Simulation summary

Se4 Sn1 Ti1 in P2/m, substitutional Ga impurity at the Sn site (Ga_Sn), 1 in 4 | LDA | substitution energy E_sub 0.1 eV
Ge1 Si1 in P1, substitutional Al impurity at the Si site (Al_Si) (site 6 of 6), 1 in 24 | PBE (remark: doubtful) | substitution energy E_sub 0.3 eV
C7 Sn1 in P4̄3m, substitutional Al impurity at the Sn site (Al_Sn), 1 in 4 | r²SCAN (remark: doubtful) | substitution energy E_sub -4.5 eV
LaIrSi3 in I4mm, Sr substituting for La, 1 in 5 | PBE | substitution energy E_sub 1.1 eV
Ge1 Sb4 Te4 in P3̄m1, substitutional Sn impurity at the Sb site (Sn_Sb) (6-fold site), 1 in 16 | revPBE (remark: doubtful: it includes the strain energy of another functional's geometry) | substitution energy E_sub -0.6 eV
N2 Si1 Zn1 in P3m1, substitutional O impurity at the N site (O_N) (next to 3 Si and 1 Zn), 1 in 18 | revPBE (remark: doubtful: it includes the strain energy of another functional's geometry) | substitution energy E_sub 0.0 eV
Sr1 Tl1 in P4/mmm, substitutional K impurity at the Sr site (K_Sr), under +2.4% of biaxial strain in the (001) plane, 1 in 16 | PBE (remark: doubtful: it includes the strain energy of another functional's geometry) | substitution energy E_sub 0.9 eV
Nb1 S8 W3 in P6̄m2, substitutional Se impurity at the S site (Se_S) (site 3 of 4), 1 in 24 | PBE+D3(BJ) | substitution energy E_sub 0.6 eV
Ga2 S1 Se1 in P6̄m2, substitutional Cd impurity at the Ga site (Cd_Ga) (next to 1 Ga and 3 Se), 1 in 16 | PET-OMat-S+D3(BJ) (machine-learned potential) | substitution energy E_sub 1.2 eV
CdI2-type TiTe₂, substitutional P impurity at the Te site (P_Te), 1 in 18 | PBE+D3(BJ) | substitution energy E_sub 0.6 eV
In3 P2 Sb1 in P3m1, substitutional Te impurity at the P site (Te_P) (site 1 of 2), 1 in 8 | LDA (remark: doubtful) | substitution energy E_sub 0.3 eV
Ge2 Si3 in R3m, substitutional Al impurity at the Si site (Al_Si) (site 5 of 6), 1 in 24 | PBE | substitution energy E_sub 0.4 eV
Al4 Ni3 Pt1 in C2/m, substitutional Ir impurity at the Pt site (Ir_Pt), 1 in 4 | PBE (remark: doubtful: it includes the strain energy of another functional's geometry) | substitution energy E_sub 0.2 eV
Al4 As1 P3 in P4̄m2, substitutional Ge impurity at the P site (Ge_P) (site 2 of 2), under +1.5% of biaxial strain in the (001) plane, 1 in 12 | PBE | substitution energy E_sub 2.3 eV
Ge1 O4 Si1 in C222₁, substitutional N impurity at the O site (N_O) (site 1 of 2), 1 in 16 | WC (remark: doubtful: it includes the strain energy of another functional's geometry) | substitution energy E_sub 4.5 eV
C15 CaAl₂, substitutional Sn impurity at the Al site (Sn_Al), 1 in 16 | MACE-MPA-0 (machine-learned potential) | substitution energy E_sub -0.1 eV